PET-MAD-S 1.6 (machine-learned potential) predicts that orthorhombic AlScGe (Cmcm) has a ΔHf of -0.64 eV/atom. HSE06 gives monoclinic ZnNaCsS₂ (C2/c) a ΔHf of -1.13 eV/atom.